Simulation summary

We ran r2SCAN+rVV10 with HSE06 band edges on Zr on Pr's site in Rb3Pr3P4S16 (P-1) (site 2i at 0.27 0.98 0.53) and found that its ZPL for capture of a valence-band hole (initial charge state 0) is 2.09 eV, its d_FC (hole capture, initial charge state 0) is 0.31 eV, its mean energy of the phonons coupled to hole capture by a centre of charge 0 is 39 meV, its classical barrier height E_b for nonradiative h⁺ capture at q = 0 is 2.53 eV, its luminescence band maximum for radiative capture of a hole by the defect with charge 0 is 1.78 eV and its free-to-bound emission linewidth at 300 K (hole capture in charge state 0) is 0.32 eV.
We ran r2SCAN with HSE06 band edges on a Mg-on-Zn antisite defect in Zn2MgS3 (Imm2) (in the growth environment that most promotes this defect) and found that its midgap formation energy is 0.08 eV.
We ran PBE0 on the F-O pair (F_O–O_i) in A-type La2O3 (remark: the host may rearrange around F_O–O_i(-3)) and found that its binding energy E_b for (F_O-O_i)³⁻ formed from F_O⁻ + O_i²⁻ (positive if bound) is 1.09 eV.
We ran HSE06 hybrid DFT on the (201) surface of Ba4MnGa2S6F4 (Cmce) (ending in S over Ba, from the bulk band edges) and found that its ionization potential (IP) is 5.13 eV.
We ran r2SCAN meta-GGA on the (001) surface plane of IrNa2K2O4 (P2_1/c) (outermost layer half a layer of K, subsurface O, Na2O, KIrO, O, O, KIrO, Na2O, O and 2 K) and found that its sphere-integrated magnetic moment of the topmost iridium atoms is 1.15 μB.
We ran r2SCAN with HSE06 band edges on the S vacancy in Zn5SeS4 (I-4m2) (4f site at (0, 0.5, 0.65), at the chemical potential limit giving the lowest defect formation energy) and found that its charge-state +2 formation energy (E_F at the VB maximum) is -0.89 eV, its charge-state +1 formation energy (E_F at the VB maximum) is 1.01 eV, its charge-state 0 formation energy (E_F at the VB maximum) is 2.10 eV, its charge-state -1 formation energy (E_F at the VB maximum) is 4.76 eV and its charge-state -2 formation energy (E_F at the VB maximum) is 7.46 eV.
When Cl incorporated on the Se sublattice in Sb4P6Se18 (P2_1/c) (4e (0.16, 0.65, 0.11)) is calculated with r2SCAN+rVV10 with HSE06 band edges (remark: further charges may be stable), the transition level ε(+/-) measured from the VBM is 1.28 eV and the transition level ε(+/-) measured down from the CBM is 0.78 eV.
When the (10-10) surface plane of Zn2SrF6 (P-31m) (outermost layer half a layer of SrF2, subsurface Zn) is calculated with r2SCAN meta-GGA, the surface energy σ is 0.72 J/m2.
We ran r2SCAN+rVV10 with HSE06 band edges on the H vacancy in Li2HPO3·H2O (P2_1/c) (Wyckoff position 4e at (0.08, 0.74, 0.25), chemical potentials fixed by the host's decomposition products) and found that its charge-state +1 formation energy (E_F at the VB maximum) is 2.27 eV, its charge-state 0 formation energy (E_F at the VB maximum) is 3.27 eV and its charge-state -1 formation energy (E_F at the VB maximum) is 5.52 eV.
We ran r2SCAN+rVV10 on the (001) surface of MgCd3Te4 (I-42m) (ending in half a plane of Cd over 2 Te, from the bulk band edges) and found that its ionization potential (IP) is 5.55 eV.
When Cr incorporated on the Ga sublattice in Ga7BN8 (Cm) (4b position, fractional coordinates 0.34, 0.24, 0.17) is calculated with r2SCAN with HSE06 band edges, the ZPL for capture of a valence-band hole (initial charge state 0) is 1.89 eV, the d_FC (hole capture, initial charge state 0) is 0.71 eV, the mean energy of the phonons coupled to hole capture by a centre of charge 0 is 68 meV, the lower bound on the HR factor for hole capture at charge 0 is 10.4, the classical barrier height E_b for nonradiative h⁺ capture at q = 0 is 0.49 eV and the luminescence band maximum for radiative capture of a hole by the defect with charge 0 is 1.18 eV.
We ran HSE06 hybrid DFT on the (100) surface plane of NiCuF4 (P2_1/c) (outermost layer F, subsurface Ni, from the bulk band edges) and found that its ionization potential (IP) is 8.84 eV.